Computed values

IrFeZn6 (space group Pmm2, no. 25) / PBEsol (remark: not the ground state) / bulk elastic modulus: 139 GPa
PbMgSn2S4 (space group Cmmm, no. 65), on the lattice of PbMgSn2Se4 / MACE-MPA-0 (machine-learned potential) / bulk elastic modulus: 31 GPa
TaMoN2 (space group P-6m2, no. 187) / PBEsol / bulk elastic modulus: 365 GPa
TiSeO (space group P31, no. 144) / PET-MAD-S 1.6 (machine-learned potential) / bulk elastic modulus: 14 GPa
Nb4Ag3 (space group P6/mmm, no. 191), on the lattice of Nb4Cu3 / PET-MAD-S 1.6 (machine-learned potential) / bulk elastic modulus: 204 GPa
Ni2Ag2Cu3Al3 (space group Cm, no. 8) / EAM (force field) / bulk elastic modulus: 99 GPa
Si3As4 (space group P-43m) / r2SCAN / bulk elastic modulus: 66 GPa
NbTiN (space group P4/nmm, no. 129) / MACE-MPA-0 (machine-learned potential) / bulk elastic modulus: 203 GPa
SrLi2SiTe4 (space group I222) / SOGGA / bulk elastic modulus: 30 GPa
Cu2GeTe3 (space group Imm2, no. 44), at 2 GPa / PET-OMat-S (machine-learned potential) / bulk elastic modulus: 58 GPa
NaInMoF6 (space group P312, no. 149), on the lattice of NaInTiF6 / PET-OMat-S (machine-learned potential) / bulk elastic modulus: 26 GPa
Sc2Ag5 (space group I4/mmm) / MACE-MPA-0 (machine-learned potential) / bulk elastic modulus: 68 GPa
Ti6Ge2Ta (space group P-62m, no. 189) / PBEsol / bulk elastic modulus: 129 GPa
Mn4AgC2As (space group P-6m2, no. 187) / PBEsol / bulk elastic modulus: 176 GPa
PdAgZnTl (space group F-43m, no. 216) / HSE06 / bulk elastic modulus: 92 GPa
Fr2NaLiTe2 (space group P-4m2, no. 115) / PET-MAD-S 1.6 (machine-learned potential) / bulk elastic modulus: 14 GPa